Simulation summary

| crystal | space group | case | method | remark | result |
|---|---|---|---|---|---|
| ZrSnS3Se | P1, triclinic | tungsten at the tin position (5-fold site), site fraction 1/4 | r2SCAN-L | - | density of states within about 0.4 eV of the Fermi level 0.180 states/eV per atom |
| Ti4VGe3 | C2/c | W substituting for V, 1 in 4 | r2SCAN+rVV10 | - | density of states within about 0.4 eV of the Fermi level 0.744 states/eV per atom |
| Pd6Cu2Ge | P-62m, hexagonal | neutral oxygen interstitial, 27-atom supercell | vdW-DF2 | - | density of states within about 0.4 eV of the Fermi level 0.590 states/eV per atom |
| 1T-niobium(IV) selenide | - | scandium at the niobium position, with 25% scandium | DFT (LDA) | - | density of states within about 0.4 eV of the Fermi level 0.481 states/eV per atom |
| ZrCuSiP | P4/nmm, tetragonal | neutral vacant zirconium site, 32-atom supercell | DFT (PBEsol) | - | density of states within about 0.4 eV of the Fermi level 0.274 states/eV per atom |
| B2 RuAl | Pm-3m | Sb substituting for Ru, 1 in 16 | DFT (PBEsol) | - | density of states within about 0.4 eV of the Fermi level 0.610 states/eV per atom |
| AgInSe2 | R-3m | Tl substituting for In, 1 in 7 | DFT (PBEsol) | - | density of states within about 0.4 eV of the Fermi level 0.388 states/eV per atom |
| Mn2Fe4PdNi5 | P2/m, monoclinic | neutral vacant nickel site (next to 6 Fe, 2 Mn, 3 Ni and 1 Pd), 24-atom supercell | DFT (r2SCAN) | doubtful: it relaxed to a cell whose proportions differ from the given one's by over 8% | density of states within about 0.4 eV of the Fermi level 0.630 states/eV per atom; spin polarisation near the Fermi level -52.91 %; net spin moment of the cell 47.04 μB; largest spin moment on one atom 3.837 μB |